Formula & Symmetry & Case & Method & Remark & Result \\
\hline
Ba$_{4}$Se$_{3}$Te & Im-3m, no. 229 & - & MS-PBEl & doubtful: the cell and its end members may not have kept one structure & energy of mixing from BaTe and BaSe in the Pm-3m structure 25.80 meV/atom \\
V15Co & Cmmm & neutral V vacancy (site 3 of 7), 32-atom cell, Co-rich & PET-OMat-S (machine-learned potential) & - & formation energy 2.17 eV \\
Ti$_2$MnIr$_2$NiAl$_2$ & P$\bar{4}$m2 & neutral missing iridium atom (site 1 of 2), 32-atom simulation cell & PBEsol & - & density of states within about 0.4 eV of the Fermi level 0.643 states/eV per atom \\
CdCu$_{2}$S$_{4}$Si (100) surface & I-42m, no. 121 & t$_{film}$ = 13.5 Å & HISS & - & electron affinity 4.81 eV \\
Al$_{2}$Ga$_{5}$InN$_{4}$P$_{4}$ & P1, no. 1 & - & LDA & doubtful: it includes the strain energy of another functional's geometry & energy of mixing from In3AlN2P2 and Ga3AlN2P2 in the Cm structure 43.69 meV/atom \\
AsFr$_{3}$ (0001) surface & P6$_{3}$/mmc, no. 194 & t$_{film}$ = 5.7 Å & HSE06 & - & electron affinity 1.72 eV \\
C$_{2}$CrN$_{2}$Ni$_{5}$ & Cm, no. 8 & - & SevenNet-0 (machine-learned potential) & doubtful: it relaxed to a cell whose proportions differ from the given one's by over 8% & formation energy 0.15 eV/atom \\
Bi$_{2}$Hf$_{3}$MnSc$_{3}$ & P-62m, no. 189 & - & HISS & - & density of states within about 0.4 eV of the Fermi level 0.452 states/eV per atom; spin polarisation near the Fermi level 43.20 %; largest spin moment on one atom 3.467 μB \\
GaIn$_{2}$N$_{5}$Sc$_{2}$ (010) surface & Immm, no. 71 & t$_{film}$ = 4.6 Å & optB88-vdW & - & electron affinity 3.67 eV \\
Hg$_{2}$O$_{3}$Zn & Cmc2$_{1}$, no. 36 & $\mathrm{v_{Zn}}^{0}$ defect, supercell of 36 atoms & r²SCAN+D3(BJ) & doubtful: the moment doesn't fit the electron count, so bands are partly filled on this k-mesh & net spin moment of the cell 0.831 μB; largest spin moment on one atom 0.193 μB \\
BiGeLiTe$_{3}$ & P3m1, no. 156 & - & r²SCAN & - & volume 29.0 Å³/atom \\
RbCuCl$_{3}$ (rubidium copper trichloride) & I4/mmm, no. 139 & $\mathrm{v_{Rb}}^{0}$ defect, supercell of 40 atoms & PBEsol & doubtful: the moment doesn't fit the electron count, so bands are partly filled on this k-mesh & net spin moment of the cell 0.555 μB; largest spin moment on one atom 0.076 μB \\